First-principles data

When the point defect N_i in α-Al2O3 (charge +3, atom: O with 1 N at 1.43 Å and 2 Al at 1.94 to 1.97 Å, 1.4 Å from the defect) is calculated with PBEsol ΔSCF on r2SCAN geometries (remark: such values missed their lab check; metastable, as the same atoms form a lower defect), the core-level O 1s binding-energy shift (relative to the perfect crystal) is 3.84 eV.
We ran r2SCAN ΔSCF on an O atom (neighbours Zn at 1.94 Å (which has 4 O), Zn at 1.95 Å (4 O), In at 2.02 Å (3 O); 2.99 Å from the defect) at an O vacancy holding one H (charge -1; as H on metal; the missing O was bonded to 3 In and 1 Ga; nearest metals In at 2.2 Å, In at 2.2 Å, Ga at 2.6 Å, In at 2.9 Å and In at 3.0 Å) in amorphous phase of In-Ga-Zn-O with 4:1:1 cation stoichiometry (remark: not checked against measurements; a learned potential made the glass; metals trap two of the electrons, and in HSE06 such forms are almost never as stable as charge +1; includes a lasting rearrangement of the glass; without the cell's charged background, about 0.2 eV higher per unit of positive charge) and found that its core-level O 1s binding-energy shift (relative to its element's mean in the defect-free film) is -0.50 eV.
When an O atom (in C3H7AlO; bonded to C and Al; accepting an H bond from O) of the adsorbed product of the step O-H* + O-AlMe(OiPr)* → (O)2Al(OiPr)* + CH4 (earlier: AlMe2(OiPr) monomer binds at O-H and loses Me as CH4) on a-SiO2 (4.1 OH/nm²) (at a coverage of 0.69/nm²) is calculated with PBEsol ΔSCF on r2SCAN+rVV10 geometries (remark: not checked against measurements; one small patch, and a learned potential made the glass; the surface is metastable, as it has a lower form; the product may have lower forms), the core-level O 1s binding-energy shift (relative to O bonded to C and Al in gaseous AlMe2(OiPr)) is 0.69 eV.
We ran HSE06 ΔSCF on an O atom (bonded to 1 Si at 1.63 Å and 1 Ti at 1.78 Å with an angle of 170°; bonded to the added Ti; 0.6 Å into the amorphous SiO2 from the interface) at Ti on Hf's site (charge 0; 0.4 Å into the amorphous HfO2 from the interface) in a stack of amorphous HfO2 on amorphous SiO2 (remark: atoms' shifts narrowly missed their lab check; one small model of the interface) and found that its core-level O 1s binding-energy shift (relative to the same atom without the defect) is -0.27 eV.